LAK on r2SCAN geometries predicts that an O atom (bonded to 1 In, 1 Ga and 1 Zn; 1.73 Å from the defect) at an O vacancy holding two H (charge +2; as one H on metal and a hydroxyl; the missing O was bonded to 2 In, 1 Ga and 1 Zn; nearest metals In at 2.0 Å, Zn at 2.1 Å, Ga at 2.3 Å, In at 2.8 Å and Zn at 3.2 Å) in a-InGaZnO4 (remark: such values missed their lab check; a learned potential made the glass; the sign means little, as η is near 1) has a quadrupole coupling C_Q of ¹⁷O of 3.69 MHz.